First-principles data

* hexagonal-phase La2O3(0001) hydroxylated to 10.0 OH groups/nm², reaction HfCl4 → HfCl3* + Cl* at a full inhibitor layer of aniline (bound by aniline + OH* → C6H6N* + H2O; 3.3 per nm²), less one molecule per cell,, slab cell with a surface area of 1.20 nm²: HSE06-D3(BJ)//r2SCAN+rVV10 (remark: not checked against measurements; from a constrained structure, not a true saddle; the inhibitors move aside, over an unknown barrier; the slab has a lower form; the surface has many forms, and lower ones may exist) transition-state energy relative to the separated reactants -1.58 eV, ΔE‡ (from the adsorbed state) 0.38 eV, transition-state destabilization by the inhibitor (positive if raised), inhibited minus uninhibited surface at their respective best sites 1.98 eV
* pristine Ru(0001), reaction Ru(tmm)(CO)3 → Ru(tmm)(CO)2* + CO* (Ru(tmm)(CO)3 = tricarbonyl(trimethylenemethane)ruthenium) at a full inhibitor layer of butyl(dimethylamino)dimethylsilane (bound by SiMe2(nBu)(NMe2) → SiC8H20N* + ½ H2; 1.9 per nm²), slab cell with a surface area of 1.57 nm²: r2SCAN+rVV10 (remark: not checked against measurements; the inhibitors move aside, over an unknown barrier; the top may be a constrained point on the way into the layer) transition-state energy relative to the separated reactants -0.08 eV, transition-state destabilization by the inhibitor (positive if raised), inhibited minus uninhibited surface at their respective best sites 3.86 eV
* amorphous HfO2 with 6.7×10¹⁴ OH/cm², reaction O-H* + Hf(NMe2)4 → O-Hf(NMe2)3* + HNMe2 (Hf(NMe2)4 = tetrakis(dimethylamido)hafnium) at a full inhibitor layer of 1-hexyne (bound by BuCCH + OH* → C6H9* + H2O; 5.0 per nm²), slab cell with a surface area of 1.19 nm²: HSE06-D3(BJ)//r2SCAN+rVV10 (remark: not checked against measurements; from a constrained structure, not a true saddle; one patch of a glass that a learned potential made) transition-state energy relative to the separated reactants 4.97 eV, ΔE‡ (from the adsorbed state) 5.75 eV, transition-state destabilization by the inhibitor (positive if raised), inhibited minus uninhibited surface at their respective best sites 7.03 eV
* pristine Cu(110), reaction Hf(NMe2)4 → Hf(NMe2)3* + NMe2* (Hf(NMe2)4 = tetrakis(dimethylamido)hafnium) at a full inhibitor layer of aniline (bound by aniline → C6H6N* + ½ H2; 3.7 per nm²), less one molecule per cell,, slab cell with a surface area of 1.08 nm²: optB88-vdW//r2SCAN+rVV10 (remark: not checked against measurements) transition-state energy relative to the separated reactants -0.67 eV, ΔE‡ (from the adsorbed state) 0.91 eV, final-state energy with products adsorbed, relative to reactants at infinite separation -1.13 eV
* amorphous WO3 with 4.1 × 10¹⁴ OH/cm² (model of W native oxide), reaction O-[C5H13O2Si]* + MoO2Cl2 → O-MoO2Cl* + [C5H13O2Si]Cl at a full inhibitor layer of trimethoxy(propyl)silane (bound by Si(nPr)(OMe)3 + H* → SiC5H13O2* + CH4O; 2.0 per nm²), slab cell with a surface area of 1.46 nm²: ωB97M-V//r2SCAN+rVV10 (remark: not checked against measurements; an unconfirmed saddle; one patch of a glass that a learned potential made) transition-state energy relative to the separated reactants 1.21 eV, ΔE‡ (from the adsorbed state) 1.95 eV
* amorphous SiO2 with 4.1×10¹⁴ OH/cm², reaction AlH3(NMe3) → AlH3* + NMe3 (AlH3(NMe3) = trihydrido(trimethylamine)aluminium) at a full inhibitor layer of (dimethylamino)trimethylsilane (bound by SiMe3(NMe2) + H* → SiC3H9* + C2H7N; 2.8 per nm²), slab cell with a surface area of 1.45 nm²: optB88-vdW//r2SCAN+rVV10 (remark: not checked against measurements; from a constrained structure, not a true saddle; one patch of a glass that a learned potential made; the products lie above the transition state; the slab has a lower form) transition-state energy relative to the separated reactants -0.07 eV, transition-state destabilization by the inhibitor (positive if raised), inhibited minus uninhibited surface at their respective best sites 0.44 eV
* wurtzite ZnO(0001) surface hydroxylated with 5.6 OH/nm² at bridging sites, reaction [C4H9S]* + MoO2Cl2 → Cl* + [C4H9S]MoO2Cl at a full inhibitor layer of butanethiol (bound by BuSH + OH* → C4H9S* + H2O; 5.5 per nm²), less one molecule per cell,, slab cell with a surface area of 1.44 nm²: rev-vdW-DF2//r2SCAN+rVV10 (remark: not checked against measurements; from a constrained structure, not a true saddle; the polar slab has an unscreened field; the top may be a constrained point on the way into the layer) transition-state energy relative to the separated reactants 0.51 eV
* amorphous MoO3 with 4.1 OH per nm² (a model of molybdenum's native oxide), reaction Ru(tmm)(CO)3 → Ru(tmm)(CO)2* + CO (Ru(tmm)(CO)3 = tricarbonyl(trimethylenemethane)ruthenium) at a full inhibitor layer of butanethiol (bound by BuSH + OH* → C4H9S* + H2O; 4.1 per nm²), less one molecule per cell,, 1.46 nm² cell: optB88-vdW//r2SCAN+rVV10 (remark: not checked against measurements; from a constrained structure, not a true saddle; one patch of a glass that a learned potential made) transition-state energy relative to the separated reactants 1.08 eV, ΔE‡ (from the adsorbed state) 2.14 eV, transition-state destabilization by the inhibitor (positive if raised), inhibited minus uninhibited surface at their respective best sites 0.60 eV
* clean TiN(100), reaction Ru(tmm)(CO)3 → Ru(tmm)(CO)2* + CO* (Ru(tmm)(CO)3 = tricarbonyl(trimethylenemethane)ruthenium) at a full inhibitor layer of iodoethane (bound by EtI → C2H5* + I*; 1.7 per nm²), less one molecule per cell,, slab cell with a surface area of 1.78 nm²: r2SCAN+rVV10 (remark: not checked against measurements; an unconfirmed saddle; its electronic state is in doubt) transition-state energy relative to the separated reactants -0.46 eV, ΔE‡ (from the adsorbed state) 0.70 eV, transition-state destabilization by the inhibitor (positive if raised), inhibited minus uninhibited surface at their respective best sites 0.31 eV
* native cobalt oxide, modelled as wurtzite CoO(0001) with 5.7 bridging OH/nm², reaction O-H* + MoO2Cl2 → O-MoO2Cl* + HCl at a full inhibitor layer of aniline (bound by aniline + OH* → C6H6N* + H2O; 3.6 per nm²), slab cell with a surface area of 1.40 nm²: rev-vdW-DF2//r2SCAN+rVV10 (remark: not checked against measurements; this method nearly closes the oxide's gap) transition-state energy relative to the separated reactants -1.13 eV, ΔE‡ (from the adsorbed state) 0.73 eV, transition-state destabilization by the inhibitor (positive if raised), inhibited minus uninhibited surface at their respective best sites 0.13 eV, final-state energy with products adsorbed, relative to reactants at infinite separation -1.65 eV, reaction energy from the separated reactants to the separated products -1.18 eV
* rutile SnO2(110), hydroxylated (terminal OH: 4.7 nm⁻², bridging OH: 4.7 nm⁻²), reaction O-H* + MoO2Cl2 → O-MoO2Cl* + HCl at a full inhibitor layer of (dimethylamino)trimethylsilane (bound by SiMe3(NMe2) + H* → SiC3H9* + C2H7N; 2.3 per nm²), slab cell with a surface area of 1.29 nm²: HSE06-D3(BJ)//r2SCAN+rVV10 (remark: not checked against measurements; from a constrained structure, not a true saddle; sensitive to the slab's thickness; the products lie above the transition state) transition-state energy relative to the separated reactants 0.23 eV, transition-state destabilization by the inhibitor (positive if raised), inhibited minus uninhibited surface at their respective best sites 0.65 eV
* amorphous Al2O3 with 7.2×10¹⁴ OH/cm², reaction O-H* + MoO2(acac)2 → O-MoO2(acac)* + Hacac (MoO2(acac)2 = bis(acetylacetonato)dioxomolybdenum) at a full inhibitor layer of acetylacetone (enol) (bound by Hacac + OH* → C5H7O2* + H2O; 3.6 per nm²), less one molecule per cell,, slab cell with a surface area of 1.11 nm²: ωB97M-V//r2SCAN+rVV10 (remark: not checked against measurements; one patch of a glass that a learned potential made; the inhibitors move aside, over an unknown barrier; the slab has a lower form; the top may be a constrained point on the way into the layer) transition-state energy relative to the separated reactants -0.09 eV